Cu1 Ga1 Ir2 in Fm-3m
functional: r²SCAN
formation energy from the elements: -0.16 eV/atom

Si3 Y4 Zr1 in P-31m
functional: r²SCAN
Y 4d orbital occupancy per atom: 2.1
centre of gravity of the occupied Y 4d states with respect to the Fermi energy: -1.76 eV
Zr 4d orbital occupancy per atom: 3.0
centre of gravity of the occupied Zr 4d states with respect to the Fermi energy: -1.78 eV
Si 3p orbital occupancy per atom: 3.2
centre of gravity of the occupied Si 3p states with respect to the Fermi energy: -2.23 eV

K2VTe3O12 in R-3m
functional: r²SCAN
average spin moment per V atom including induced moments: 1 Bohr magnetons

Mg2 S6 Sb1 Tl3 in C2/m
functional: r²SCAN + SOC
magnitude of the valence-band spin splitting: 0.00 meV
valence-band spin-splitting constant: 0.00 eV Å
conduction band spin-splitting energy: 0.00 meV
k-linear conduction-band spin-splitting coefficient: 0.00 eV Å

Al3 Hf2 V1 in P63/mmc
functional: r²SCAN
partial DOS of Hf 5d states at E_F per eV and Hf atom: 0.36
partial DOS of V 3d states at E_F per eV and V atom: 0.45
partial DOS of Al 3p states at E_F per eV and Al atom: 0.073

Na1 O3 Rb1 Zr1 in C2/c
functional: r²SCAN
volume per atom: 16.8 Å^3/atom

Nb12 Sn3 Te1 in Pmmm
functional: r²SCAN
unscreened plasma energy of the conduction electrons: 2.71 eV
minimum unscreened plasma energy over polarizations: 2.62 eV
lowest plasmon energy ħω_pl: 19.75 eV
solar energy absorption of an opaque layer: 40 %
VLT (10 nm film): 16 %
spectral width of the hyperbolic regime: 0.00 eV

Be2 Br6 Li1 Rb1 in R-3
functional: r²SCAN+rVV10 shifted to the HSE06 gap
refractive index n (λ → ∞): 1.68
optical permittivity ε_opt: 2.82
real part of the complex refractive index at 589 nm: 1.71
long-wavelength Δn: 0.089
double refraction for 589 nm light: 0.095
Abbe number: 39